Calculated properties

1. TaSi2C3 in No. 119, (100) surface, thickness t = 9.5 Å: PBEsol surface energy 1.98 J/m²
2. Y3Ni2Si2 in No. 71, (100) surface, thickness t = 6.0 Å: r2SCAN+rVV10 surface energy 1.74 J/m²
3. ScCuSnSe2Te in No. 63, (010) surface, thickness t = 13.4 Å: PET-OMat-S (machine-learned potential) surface energy 0.11 J/m²
4. SrAg2AlSe4 in No. 23, (001) surface, thickness t = 3.9 Å: SG4 (remark: doubtful: it includes the strain energy of another functional's geometry) surface energy 0.42 J/m²